formula	system	method	remark	result
gas-phase ligand exchange AlH(CH3)2 + Si(CH3)3(N(CH3)2) → AlH(N(CH3)2)(CH3) + Si(CH3)4	-	ωB97M-V//ωB97X-D3(BJ)	not checked against measurements	activation enthalpy at 298 K (from separated reactants, singlet path) 54.4 kJ/mol
gas-phase formation of Ti(OOH)Cl3 and CH4 from Ti(CH3)Cl3 and H2O2 by protonolysis	-	PW6B95-D3(BJ)//ωB97X-D3(BJ)	the same calculation in ωB97M-V missed its lab check on activation energies	activation enthalpy at 298 K (from separated reactants, singlet path) 26.4 kJ/mol
gas-phase formation of SiH2Br2 and HBr from SiHBr3 and H2 by protonolysis	-	r²SCAN-D4//ωB97X-D3(BJ)	the same calculation in ωB97M-V missed its lab check on activation energies	activation enthalpy at 298 K (from separated reactants, singlet path) 207.6 kJ/mol
gas-phase silylation MoH2Cp2 + SiHCl3 → MoH(SiCl3)Cp2 + H2	-	PBE0-D3(BJ)//ωB97X-D3(BJ)	not checked against measurements; part of the path wasn't followed, so the barrier may be higher	activation enthalpy at 298 K (from separated reactants, singlet path) 139.2 kJ/mol
vapor-phase conversion of SnH(CH3)3 and BH3 into SnH2(CH3)2 and BH2CH3 by exchange of ligands	-	CCSD(T)//ωB97X-D3(BJ)	not checked against measurements; its basis overbinds saddles with such heavy atoms, so the barrier is probably too low	activation enthalpy at 298 K (from separated reactants, singlet path) 26.3 kJ/mol
gas-phase oxidative addition Mo(EtCp)2 + NH3 → MoH(EtCp)2(NH2)	-	PBE0-D3(BJ)//ωB97X-D3(BJ)	the same calculation in ωB97M-V missed its lab check on activation energies	activation enthalpy at 298 K (from separated reactants, singlet path) 63.1 kJ/mol
gas-phase oxidative addition of CH3CH2I to Mo(C6H6)(CO)2 to form Mo(C2H5)(C6H6)I(CO)2	-	ωB97M-V//ωB97X-D3(BJ)	this method missed its lab check on activation energies; backside and radical paths weren't searched	activation enthalpy at 298 K (from separated reactants, singlet path) 27.6 kJ/mol
gas-phase protolysis MoCp2Cl2 + CH3OH → Mo(CH3O)CpCl2 + CpH	-	PW6B95-D3(BJ)//ωB97X-D3(BJ)	the same calculation in ωB97M-V missed its lab check on activation energies	activation enthalpy at 298 K (from separated reactants, triplet path) 112.0 kJ/mol
gas-phase insertion WH2Cp2 + SiF2 → WH(SiHF2)Cp2	-	ωB97M-V//ωB97X-D3(BJ)	this method missed its lab check on activation energies	activation enthalpy at 298 K (from separated reactants, singlet path) 107.5 kJ/mol
gas-phase formation of Rh(NH2)3F3 and HF from Rh(NH2)2F4 and NH3 by protonolysis	-	ωB97M-V//ωB97X-D3(BJ)	this method missed its lab check on activation energies; spin-contaminated; part of the path wasn't followed, so the barrier may be higher	activation enthalpy at 298 K (from separated reactants, doublet path) 109.1 kJ/mol
the gas-phase abstraction Ti(N(CH3)2)3Cp + CH3 → Ti(CH3NCH2)(N(CH3)2)2Cp + CH4	-	r²SCAN-D4//ωB97X-D3(BJ)	the same calculation in ωB97M-V missed its lab check on activation energies	activation enthalpy at 298 K (from separated reactants, doublet path) 9.3 kJ/mol
gas-phase reaction Ir(hfac)(CO)2 + HCl → IrCl(CO)2 + Hhfac	Hhfac: hexafluoroacetylacetone (enol), hfac: hexafluoroacetylacetonate	PBE0-D3(BJ)//ωB97X-D3(BJ)	the same calculation in ωB97M-V missed its lab check on activation energies; the saddle lies below the separated products	activation enthalpy at 298 K (from separated reactants, singlet path) 73.8 kJ/mol